Computed values

Within r2SCAN, cubic indium arsenide (space group F-43m, cubic) (stretched equally in all directions within (111), thickness unconstrained) is found to have a strain energy (at 0.8% biaxial strain) of 1.4 meV/atom, a strain energy (at 2% biaxial strain) of 8.3 meV/atom, a strain energy (at 4% biaxial strain) of 31.9 meV/atom, a strain energy (at 6% biaxial strain) of 68.5 meV/atom, a strain energy (at 8% biaxial strain) of 116.1 meV/atom and a strain energy (at 10% biaxial strain) of 172.5 meV/atom.
NH2O⁻-mediated Si–Ge bond scission in the SiGe model cluster SiH3-GeH3 in water (3 extra explicit H2O, [etchant] = 1 M, associative pathway) was studied in ωB97M-V/C-PCM//B3LYP-D4 (remark: this method missed its lab check; no saddle was found, so a constrained structure stands in for it), where its Gibbs energy of the second transition state relative to the separated reactants (Si-Ge breaks, 25 °C) equals 2.7 kJ/mol.
Within rev-vdW-DF2, the dissociation of adsorbed CCO to adsorbed CO and C on the Mo(321) surface with atomic oxygen preadsorbed at a coverage of 18.9 nm⁻² (periodic surface cell of 1.11 square nanometres) (remark: the layer has a lower arrangement that the search missed; the surface itself rearranges; counts from the reactant's rearranged layer; may include a further rebuilding of the surface) is found to have a C-C distance in the transition state (breaking bond) of 2.60 Å, a magnitude of the transition state's imaginary frequency (rigid slab) of 79 cm-1, a net Bader charge on the adsorbate in the transition state of -0.95 e and a zero-point correction to the forward barrier of -0.09 eV.
A surface Ru atom (bonded to 9 Ru, and to O and C of the adsorbate; level with the adsorbate-free surface's top heavy atom; one of 2 alike) beside intact adsorbed Co(CO)3(NO) on bare Ru(0001) surface (surface concentration Γ = 0.99 nm⁻²) was studied in RPBE ΔSCF on r2SCAN+rVV10 geometries (remark: its lab check passed, but had no case like this; partly dissociated, with a bond stretched by over 18%), where its core-level Ru 3d5/2 binding energy (from the Fermi level, calibrated to one measured line) equals 279.80 eV and its core-level Ru 3d5/2 binding-energy shift (relative to the substrate's own line) equals -0.19 eV.
Within ωB97M-V without VV10//ωB97X-D3(BJ), gaseous Ti(NEt2)4 (name: tetrakis(diethylamido)titanium) (remark: not checked against measurements) is found to have a mean static electronic polarizability of 41.0 Å³.
the Ti_Ni substitutional defect at the Σ11 (113) symmetric [1-10]-tilt grain boundary in fluorite NiSi2 (one impurity atom per 0.72 nm²) was studied in PBEsol (remark: not checked against measurements), where its segregation energy from its most stable form, off the lattice sites beside an empty Ni site, in bulk NiSi2 (negative if bound) (most stable site) equals -0.84 eV.
Within HSE06, the magnesium-tungsten pair (Mg_Hf–W_Hf) in monoclinic hafnium oxide (charge +1, spin 1/2, about C1 symmetry, nucleus: Hf with 7 O at 2.03 to 2.21 Å, 2.17 Å from the atom with the most spin) (remark: this charge is never the stable one; the isotropic part lacks core polarization) is found to have an isotropic ¹⁷⁷Hf hyperfine coupling a of -18.7 MHz and an axial ¹⁷⁷Hf hyperfine coupling b (A∥ = a + 2b) of -0.87 MHz.
Ir(CH2CHCH2)3* + O* → Ir(CH2CHCH2)2(CH2CHCH)* + OH* over Ir(111) at an O precoverage of 7.4 per nm² (periodic surface cell of 1.61 square nanometres) was studied in rev-vdW-DF2 (remark: this method missed its lab check on clean surfaces' barriers; the barrier may be far too high, as the path may not begin at the reactant's lowest pose), where its activation barrier from the separately adsorbed reactants equals 1.38 eV.
The V_Si–H complex in cubic cobalt disilicide (space group Fm-3m, cubic) (H coordinated by 1 Si and 2 Co) was studied in r2SCAN, where its shortest H-Si distance equals 1.70 Å, its shortest H-Co distance equals 1.73 Å and its distance of H from the nearest ideal Si site (a vacated one) equals 1.06 Å.
One H2O molecule in a-Hf2Si2O5N2 (at one cell's bottleneck, in a ring of 3 Hf, 2 Si, 1 N and 4 O atoms, centred 1.84 Å from the nearest atom of the undisturbed glass, closest contact H to O 1.45 Å, at the transition state) was studied in r2SCAN+rVV10 (remark: a learned potential made the glass; for the intact gas, which may also react with the glass), where its harmonic wavenumber of the guest with the glass held still (highest mode) equals 3710 cm-1, its harmonic wavenumber of the guest with the glass held still (2nd highest mode) equals 3100 cm-1, its harmonic wavenumber of the guest with the glass held still (3rd highest mode) equals 1620 cm-1, its harmonic wavenumber of the guest with the glass held still (4th highest mode) equals 1110 cm-1, its harmonic wavenumber of the guest with the glass held still (5th highest mode) equals 810 cm-1 and its harmonic wavenumber of the guest with the glass held still (6th highest mode) equals 540 cm-1.
A titanium atom occupying a lanthanum lattice site (Ti_La) in A-type lanthanum oxide (charge -1, atom: O with 1 Ti at 1.99 Å and 5 La at 2.67 to 3.13 Å, 2.0 Å from the defect) was studied in r2SCAN ΔSCF (remark: such values missed their lab check; the ground state's spin is unsure), where its core-level O 1s binding-energy shift (relative to the same site in the perfect crystal) equals 0.41 eV, its core-level O 1s binding-energy shift (relative to the mean over O's sites in the perfect crystal) equals 0.15 eV, its initial-state part of the O 1s shift (relative to the same site in the perfect crystal) equals 0.35 eV and its final-state (screening) part of the O 1s shift (relative to the same site in the perfect crystal) equals 0.06 eV.
Within r2SCAN+rVV10, the etch step (*O)SiCl3 + Cl2(g) → *OCl + SiCl4(g) (Cl2 breaking the last Si-O back bond; once the site has reacted with 2 HCl) on (101) surface of α-cristobalite SiO2 with a single-silanol density of 4.9 nm⁻² (lateral cell size: 1.63 nm²) is found to have a calculated gap of the thin slab with its surface states (before the step) of 6.62 eV and a calculated gap of the thin slab with its surface states (after the step, with any gaseous product gone) of 4.08 eV.
The reaction Si3H8(g) → Si2H5* + SiH3* (dissociative adsorption; Si2H5 goes to the Ge atom and SiH3 to the Sn atom) at the two atoms of one dimer (bare Ge and bare Sn) on H/Ge(001)-(2×1), H-covered everywhere but the reaction site (2.56 nm² simulation cell) was studied in transition-state theory on HSE06-D3(BJ)//r2SCAN+rVV10 with a ωB97M-V cluster correction (remark: r2SCAN+rVV10 missed its lab check on barriers; one fragment hasn't reached its own site), where its log10 of the rate of crossing the barrier in s⁻¹ (from the gas at 1 Torr, per free site, 300 °C) equals 2.8, its log10 of the rate of crossing the barrier in s⁻¹ (from the gas at 1 Torr, per free site, 400 °C) equals 2.4, its log10 of the rate of crossing the barrier in s⁻¹ (from the gas at 1 Torr, per free site, 500 °C) equals 2.2, its log10 of the rate constant of crossing the barrier in s⁻¹ (from the adsorbed state, 300 °C) equals 8.6, its log10 of the rate constant of crossing the barrier in s⁻¹ (from the adsorbed state, 400 °C) equals 9.1 and its log10 of the rate constant of crossing the barrier in s⁻¹ (from the adsorbed state, 500 °C) equals 9.4.
Within r2SCAN+rVV10, the reaction Si-Si + HCl → Si-Cl + H-Si of one molecule with one Si-Si bond in SiN:H (Si-rich, amorphous, H content 13 at.%, model Si52N56H16) (one 2.43 Å Si–Si bond picked for a low transition state, attacked Si bonded to 3 N and 1 Si, leaving Si bonded to 1 H, 2 N and 1 Si at 106°, 110° and 117° to the bond) (remark: the glass is a bond-switching model) is found to have a zero-point correction to the energy of the molecule beside the bond before it reacts (relative to the free gas and the empty glass) of 0.06 eV.
Within PBE0-D3(BJ)//ωB97X-D3(BJ), the gas-phase protolysis Co(EtCp)2 + HCOOH → Co(EtCp)(HCOO) + EtCpH (EtCpH: 1-ethylcyclopentadiene) (remark: the same calculation in ωB97M-V missed its lab check on activation energies) is found to have an activation enthalpy at 298 K (from separated reactants, quartet path) of 33.0 kJ/mol.
Within r2SCAN+rVV10, the etch step COF2(g) → COF (on 1 P) + F (on 1 In) (COF2 breaking its C-F bond) on clean InP(110) surface (in-plane supercell area: 1.47 nm2) (remark: not checked against measurements; the path starts from an adduct; the saddle covers only a later part of the step; the saddle covers only part of the step) is found to have a reverse barrier of 0.42 eV.